DFT results

| compound | space group | system | theory | remark | result |
|---|---|---|---|---|---|
| ordered Mg₀.₂₅Cd₀.₇₅S₀.₅Se₀.₅ (112̄0) | R3m, No. 160 | 8.4 Å film | HSE03 | doubtful: it includes the strain energy of another functional's geometry | γ_surf 0.4 J m⁻² |
| potassium platinum fluoride KPtF₆ | - | film with its surfaces parallel to the (112̄0) planes, about 7 Å thick | DFT (PBEsol) | - | vacuum work function 8.3 eV |
| Ba2Lu2O5 | Ima2 | P substituting for O (site 1 of 3), 1 in 20 | r2SCAN meta-GGA | - | net magnetic moment of the simulation cell (spin only) 1 μ_B; highest spin moment of any atom 0.539 μ_B |
| W-Ru compound WRu₃ | I4/mmm, No. 139 | (100) surface plane, 3.8 Å film | TM | - | density of states within about 0.2 eV of the Fermi energy 1.626 states/eV per atom |
| Rh-Pt compound Rh₅Pt | P4/mmm, No. 123 | (110) surface plane, 5.7 Å film | DFT (PBEsol) | - | vacuum work function 5.2 eV |
| ordered CdS₀.₂Se₀.₈ | Immm, No. 71 | - | DFT (PBEsol) | - | mean atomic volume 22 A^3/atom |
| ordered Hf₀.₂₅Zr₀.₇₅TiN | Pm, No. 6 | - | HSEsol | - | density of states within about 0.4 eV of the Fermi energy 0.363 states/eV per atom |
| rubidium potassium thallium chloride RbK₂TlCl₄ | P2/m, No. 10 | bromine incorporated on the chlorine sublattice (next to 3 K, 1 Rb and 2 Tl), 1 in 16 | MACE-MPA-0 (machine-learned potential) | - | energy of substitution 0.3 eV |
| barium platinum phosphide BaPt₂P₃ | P2₁/c, No. 14 | - | TPSSh | - | calculated largest spacing between adjacent energy levels near the Fermi level 0.514 eV; calculated HOMO-LUMO gap 0.514 eV |
| Ga2BP3 | P3m1 | neutral P vacancy (next to 1 B), 24-atom cell, from the pure elements | HSE06 hybrid DFT | doubtful: it includes the strain energy of another functional's geometry | formation enthalpy 3.3 eV |
| half-Heusler TbPtSb | - | - | r²SCAN-L | - | density of states within about 0.2 eV of the Fermi energy 1.740 states/eV per atom; ⟨vF⟩ 0.374 10⁵ m/s; spin polarisation near the Fermi level -95.93 %; highest spin moment of any atom 5.713 μ_B |
| Ta-Rh compound TaRh₃ | P6₃/mmc, No. 194 | (0001) surface plane, 4.4 Å film | HSE06 hybrid DFT | doubtful: it includes the strain energy of another functional's geometry | γ_surf 2.4 J m⁻² |